{"formula": "wurtzite AlN co-doped with Ca (16.7% of cation sites) and Sn (16.7% of cation sites)", "case": "stress-free, one quasi-random Al32Ca8Sn8N48 cell, uniform polarization reversal through the layered hexagonal structure", "xc": "r2SCAN+rVV10", "mean travel of the anions relative to the cations [Å]": 1.213, "effective charge of an anion over its travel [e]": -3.00}
{"formula": "vacancy-compensated Mg-doped Pca2₁ Hf0.5Zr0.5O2, Mg on 6.25% of cation sites and vacancies on 3.12% of O sites", "case": "(001) film at 0% biaxial strain, one quasi-random Hf15Zr15Mg2O62 cell, uniform polarization reversal with the polar and spacer layers swapping roles", "xc": "r2SCAN+rVV10", "mean travel of the anions relative to the cations [Å]": 0.490, "effective charge of an anion over its travel [e]": -1.98}
{"formula": "ZrO2:Ti (Pca2₁, Ti on 12.5% of cation sites)", "case": "(111) film at -2% biaxial strain, one quasi-random Zr28Ti4O64 cell, uniform polarization reversal with the polar and spacer layers swapping roles", "xc": "r2SCAN+rVV10", "mean travel of the anions relative to the cations [Å]": 0.610, "effective charge of an anion over its travel [e]": -1.99}
{"formula": "cation-codoped polar orthorhombic HfO2 containing Si (3.12% of cation sites) and Sn (3.12% of cation sites)", "case": "stress-free, one quasi-random Hf30SiSnO64 cell, uniform polarization reversal with oxygen crossing the cation planes, through Pbcm", "xc": "r2SCAN+rVV10", "mean travel of the anions relative to the cations [Å]": 0.748, "effective charge of an anion over its travel [e]": -2.05}
{"formula": "Pca2₁ Hf0.5Zr0.5O2", "case": "(011) film at -2% biaxial strain, one quasi-random Hf16Zr16O64 cell, uniform polarization reversal with oxygen crossing the cation planes, through Pbcm", "xc": "r2SCAN+rVV10", "mean travel of the anions relative to the cations [Å]": 0.666, "effective charge of an anion over its travel [e]": -2.01}
{"formula": "vacancy-compensated Sc-doped Pca2₁ HfO2, Sc on 6.25% of cation sites and vacancies on 1.56% of O sites", "case": "(001) film at -2% biaxial strain, one quasi-random Hf30Sc2O63 cell, uniform polarization reversal with the polar and spacer layers swapping roles", "xc": "r2SCAN+rVV10", "mean travel of the anions relative to the cations [Å]": 0.566, "effective charge of an anion over its travel [e]": -2.02}
{"formula": "HfO2:Sn (Pca2₁, Sn on 6.25% of cation sites)", "case": "(001) film at 0% biaxial strain, one quasi-random Hf30Sn2O64 cell, uniform polarization reversal through the tetragonal structure", "xc": "r2SCAN+rVV10", "mean travel of the anions relative to the cations [Å]": 0.561, "effective charge of an anion over its travel [e]": -1.94}
{"formula": "vacancy-compensated In-doped Pca2₁ HfO2, In on 6.25% of cation sites and vacancies on 1.56% of O sites", "case": "(001) film at -2% biaxial strain, one quasi-random Hf30In2O63 cell, uniform polarization reversal with the polar and spacer layers swapping roles", "xc": "r2SCAN+rVV10", "mean travel of the anions relative to the cations [Å]": 0.567, "effective charge of an anion over its travel [e]": -2.02}